DFT results

Compound; Symmetry; Theory; Result; measured
Rb2SnPbI6; P4/mmm; GGA-PBEsol; "mass density 4.408 g/cm^3; average nearest-neighbour interatomic distance 3.334 Å; lattice parameter a 8.739 Å; cell length c 6.207 Å; average nearest-neighbor distance at the 12-coordinate Rb site 4.376 Å"; -
anatase-type zirconia; -; GGA-PBE; "mass density 4.662 g/cm^3; average nearest-neighbour interatomic distance 2.085 Å; lattice parameter a 4.034 Å; cell length c 10.79 Å; minimum nearest-neighbour distance for Zr 2.085 Å"; ZrO2 (phase not stated): density = 5.73 g/cm³ (298 K)